Calculated properties

With r2SCAN meta-GGA, we obtain for the N_i–V_Al pair in cubic Al2Au (space group Fm-3m) (remark: only metastable, as the same atoms are lower as a pair) a point-defect relaxation volume from a 192-site supercell calculation of 8.3 Å^3, a distance from the point-defect atom to the closest aluminum atom of 1.86 Å, a d(N–vac) of 2.57 Å and a net atomic charge of the N defect atom from Bader analysis of -2.17 e.
Calculations on the Nb_Hf–N_i pair in m-HfO2 (in its lowest form at each charge) with r2SCAN meta-GGA (remark: not checked against measurements) yield a V_rel (q = +2, E_F = VBM) of 0.0 Å^3, a charge-state +2 relaxation volume, Fermi level pinned to the conduction band edge of 1.7 Å^3, a strain derivative of the defect formation energy, dE_f/dε, for biaxial tension in the (001) plane, q = +2, E_F at the VBM of -35 meV/% and a first derivative of the defect formation energy with respect to tensile strain, [100] uniaxial stress, q = +2, Fermi level pinned at the top of the valence band of 57 meV/%.